Computed values

Calculations on the (011) C1 Ga1 Nb3 surface in Cmcm with r²SCAN yield a WF of 3.95 eV.
Calculations on the (112) Ga6 Mg1 Ru5 surface in Immm with r²SCAN yield a WF of 4.21 eV.
With r²SCAN+rVV10, we obtain for the (001) Pt1 Te5 surface in P2/m a WF of 4.47 eV.
Calculations on the (112̄0) C14 Laves phase TaV₂ surface with r²SCAN+rVV10 yield a WF of 3.75 eV.